First-principles data

DFT-PBEsol run on rhombohedral AuO2Y (R-3m) finished: minimum optical phonon frequency ω_min at the Γ point (imaginary modes negative) = 95.07 cm⁻¹
DFT-PBEsol run on trigonal O6SbTeTl (P312) finished: minimum optical phonon frequency ω_min at the Γ point (imaginary modes negative) = 46.19 cm⁻¹
DFT-PBEsol run on hexagonal BiKSr (P63/mmc) finished: minimum optical phonon frequency ω_min at the Γ point (imaginary modes negative) = 53.23 cm⁻¹
DFT-PBEsol run on HgAsP (R3m) finished: minimum optical phonon frequency ω_min at the Γ point (imaginary modes negative) = 21.89 cm⁻¹
PET-OMat-S (machine-learned potential) run on orthorhombic BaCaCdSb2 (Cmc21) finished: minimum optical phonon frequency ω_min at the Γ point (imaginary modes negative) = 46.46 cm⁻¹
DFT-PBEsol run on orthorhombic CoNi5 (Cmmm) finished: minimum optical phonon frequency ω_min at the Γ point (imaginary modes negative) = 193.6 cm⁻¹
PET-OMat-S (machine-learned potential) run on hexagonal Al5Mn (P6322) finished: minimum optical phonon frequency ω_min at the Γ point (imaginary modes negative) = 134.0 cm⁻¹
PET-OMAD-S (machine-learned potential) run on hexagonal AlGaN2Sc4 (P-6m2) finished: minimum optical phonon frequency ω_min at the Γ point (imaginary modes negative) = 78.67 cm⁻¹
DFT-PBEsol run on BaAgGaGe2 (I-4m2) finished: minimum optical phonon frequency ω_min at the Γ point (imaginary modes negative) = -31.56 cm⁻¹
PET-OMat-S (machine-learned potential) run on cubic CoMgRuSi (F-43m) finished: minimum optical phonon frequency ω_min at the Γ point (imaginary modes negative) = 200.4 cm⁻¹
SevenNet-l3i5 (machine-learned potential) run on orthorhombic Fe4Ni5Pd (Pmmm) finished: minimum optical phonon frequency ω_min at the Γ point (imaginary modes negative) = 44.76 cm⁻¹
PET-OMAD-S (machine-learned potential) run on tetragonal CuGe2LaRh (I-4m2) finished: minimum optical phonon frequency ω_min at the Γ point (imaginary modes negative) = 65.67 cm⁻¹